Compound & Space group & System & Theory & Remark & Result \\
\hline
Pd$_{4}$MgSr$_{2}$Sb$_{3}$ & No. 115 & - & PBEsol & - & density of states within about 0.4 eV of the Fermi level 0.425 states/eV per atom \\
Ni$_{3}$Co$_{2}$(10$\bar{1}$1) surface & No. 166 & 8.4 Å film & r2SCAN+rVV10 & - & theoretical band gap 0.00 eV \\
GaCo$_{2}$Fe & No. 225 & Re$_\text{Ga}$, 1 in 8 & r2SCAN & - & density of states within about 0.4 eV of the Fermi level 0.319 states/eV per atom; spin polarisation near the Fermi level 27.36 %; net spin moment of the cell 44 μB; largest spin moment on one atom 3.022 μB \\
Zn$_{3}$Cu$_{2}$Ag & No. 123 & Ag$_\text{Zn}^{0}$ (14-fold site), 24-atom cell, from the pure elements & r2SCAN & - & formation energy 0.58 eV \\
AlIn$_{3}$N$_{2}$As$_{2}$ & No. 6 & - & PBEsol & - & density of states within about 0.4 eV of the Fermi level 0.112 states/eV per atom \\
Tl$_{2}$Se$_{5}$ & - & (010) slab, about 12 Å thick, with S for the outermost Se & HSE06 & - & theoretical smallest direct gap 1.063 eV \\
BiSc$_{2}$SbTe$_{6}$ & No. 6 & atomically thin sheet, 2 layers & HSE06+D3 & - & theoretical band gap 0.29 eV \\
Bi$_{2}$Ti(010) surface & No. 70 & 10.1 Å film & r2SCAN+D3(BJ)-ATM & - & density of states within about 0.2 eV of the Fermi level 0.697 states/eV per atom \\
ZnCu$_{2}$Sc$_{2}$ & No. 127 & - & WC & - & density of states within about 0.2 eV of the Fermi level 0.946 states/eV per atom \\
Au$_{2}$V$_{3}$(110) surface & No. 139 & 4.3 Å film & r2SCAN & - & surface energy 1.71 J/m² \\
Cu$_{2}$BeI$_{4}$ & No. 121 & - & SG4 & - & mean electron effective mass 0.23 electron masses \\
PtCo$_{2}$Si$_{2}$ & - & (100) slab, about 13 Å thick (on the ordered crystal's own axes), with Ru for the outermost Co & HSE06 & - & work function 4.54 eV \\
GaAlFe$_{2}$La$_{4}$C$_{2}$ & No. 139 & - & rMS-RPBEl & doubtful & volume 21.5 Å³ per atom \\
InPd$_{2}$Th$_{2}$(100) surface & No. 127 & 15.6 Å film & r2SCAN+D3(BJ)-ATM+SOC & doubtful: it includes the strain energy of another functional's geometry & surface energy 1.76 J/m² \\
CoOsF6 & R-3 & Cr substituting for Co, 1 in 4 & r2SCAN+rVV10 & doubtful: the run may have ended in a false, metastable or unconverged electronic or spin state & substitution energy -2.45 eV \\
FeRhS4 & P21/c & (001) surface, 11.0 Å film & r2SCAN & - & electron affinity 4.76 eV \\